{"compound": "CdYAl4", "space_group": "Immm", "method": "DFT-PBEsol", "longitudinal speed of sound in a polycrystal [km/s]": 5.370, "transverse speed of sound in a polycrystal [km/s]": 2.989, "elastic Debye temperature [K]": 368.5}
{"compound": "MgSc3C", "space_group": "Pm-3m, #221", "method": "PET-OMAD-S (machine-learned potential)", "longitudinal speed of sound in a polycrystal [km/s]": 7.323, "transverse speed of sound in a polycrystal [km/s]": 4.383, "elastic Debye temperature [K]": 542.7}
{"compound": "In2GaAl3P6", "space_group": "C222, #21", "method": "DFT-PBEsol", "longitudinal speed of sound in a polycrystal [km/s]": 6.126, "transverse speed of sound in a polycrystal [km/s]": 3.392, "elastic Debye temperature [K]": 402.1}
{"compound": "AgBa2ReO6", "space_group": "Fm-3m, #225", "method": "MACE-MPA-0+D3(BJ) (machine-learned potential)", "longitudinal speed of sound in a polycrystal [km/s]": 4.323, "transverse speed of sound in a polycrystal [km/s]": 1.897, "elastic Debye temperature [K]": 256.9}
{"compound": "MgTiPd2", "space_group": "Fm-3m, #225", "method": "SevenNet-0 (machine-learned potential)", "longitudinal speed of sound in a polycrystal [km/s]": 4.310, "transverse speed of sound in a polycrystal [km/s]": 1.320, "elastic Debye temperature [K]": 177.4}
{"compound": "NbMoN", "space_group": "Pmn21", "method": "DFT-PBEsol", "longitudinal speed of sound in a polycrystal [km/s]": 7.298, "transverse speed of sound in a polycrystal [km/s]": 3.923, "elastic Debye temperature [K]": 561.5}
{"compound": "Sc6In2O", "space_group": "Fm-3m, #225", "method": "MACE-MPA-0 (machine-learned potential)", "longitudinal speed of sound in a polycrystal [km/s]": 5.385, "transverse speed of sound in a polycrystal [km/s]": 3.171, "elastic Debye temperature [K]": 382.7}
{"compound": "Ga2AlP2N", "space_group": "Cm, #8", "method": "DFT-r2SCAN", "longitudinal speed of sound in a polycrystal [km/s]": 7.048, "transverse speed of sound in a polycrystal [km/s]": 4.080, "elastic Debye temperature [K]": 526.1}
{"compound": "Mg7Ga", "space_group": "Fm-3m", "method": "PET-MAD-S 1.6 (machine-learned potential)", "longitudinal speed of sound in a polycrystal [km/s]": 5.246, "transverse speed of sound in a polycrystal [km/s]": 2.836, "elastic Debye temperature [K]": 337.6}
{"compound": "RbKLiBi", "space_group": "P21/m, #11", "method": "HISS", "longitudinal speed of sound in a polycrystal [km/s]": 2.533, "transverse speed of sound in a polycrystal [km/s]": 1.438, "elastic Debye temperature [K]": 139.8}
{"compound": "TiCo4Pt", "space_group": "F-43m, #216", "method": "EAM (force field)", "longitudinal speed of sound in a polycrystal [km/s]": 5.378, "transverse speed of sound in a polycrystal [km/s]": 2.662, "elastic Debye temperature [K]": 382.5}
{"compound": "MgYPdAg", "space_group": "F-43m, #216", "method": "PET-OMAD-S (machine-learned potential)", "longitudinal speed of sound in a polycrystal [km/s]": 3.922, "transverse speed of sound in a polycrystal [km/s]": 1.702, "elastic Debye temperature [K]": 213.0}
{"compound": "V6NiPt", "space_group": "Pm-3, #200", "method": "PET-OMat-S (machine-learned potential)", "longitudinal speed of sound in a polycrystal [km/s]": 6.048, "transverse speed of sound in a polycrystal [km/s]": 3.198, "elastic Debye temperature [K]": 448.6}
{"compound": "Y4Zr3TaAs4", "space_group": "C2/m", "method": "DFT-PBEsol", "longitudinal speed of sound in a polycrystal [km/s]": 4.979, "transverse speed of sound in a polycrystal [km/s]": 2.785, "elastic Debye temperature [K]": 334.8}
{"compound": "Rb2MgZnF6", "space_group": "Fm-3m, #225", "method": "PET-MAD-S 1.6 (machine-learned potential)", "longitudinal speed of sound in a polycrystal [km/s]": 5.443, "transverse speed of sound in a polycrystal [km/s]": 3.120, "elastic Debye temperature [K]": 432.6}
{"compound": "MoNi2", "space_group": "C2/c", "method": "DFT-PBEsol", "longitudinal speed of sound in a polycrystal [km/s]": 6.124, "transverse speed of sound in a polycrystal [km/s]": 2.944, "elastic Debye temperature [K]": 431.5}